Formula  Space group  System  Method  Distance from the As atom to its nearest neighbour, Pb (charge -1) [Å]  Displacement of the As atom from the lattice site (charge -1) [Å]
galena (lead sulphide)  Fm-3m  As on the S site  HSE06  2.91  0.01